DFT results

| Formula | Symmetry | Case | Theory | Density of states within about 0.2 eV of the Fermi energy [states/eV per atom] | Strain energy per atom [meV per atom] | τ_shear [GPa] |
|---|---|---|---|---|---|---|
| Nb₄CN₃ | Cmmm | [001]–[100] shear strain: +3% | DFT (PBE) | 0.413 | 6.909 | 6.655 |